DFT results

Crystal & Space group & System & Theory & N(E) within ~0.2 eV of E$_{F}$ [states/eV per atom] \\
\hline
Al2Cu & I4/mmm & at 3 GPa & PBEsol & 0.362 \\
Hf$_{3}$Nb$_{2}$N$_{5}$ & R$\bar{3}$m & at p = 12 GPa & SCAN & 0.320 \\